rhombohedral Zr4LiN4Cl4 (R-3m, #166), ε_biax = -1.5% in the (0001) plane; LDA (remark: doubtful); near-Fermi-level density of states (DOS, window half-width ≈ 0.4 eV) 0.165 states/eV per atom
monoclinic TiSi3O8 (P2/m, #10); SevenNet-l3i5 (machine-learned potential); mean atomic volume 8.7 Å^3/atom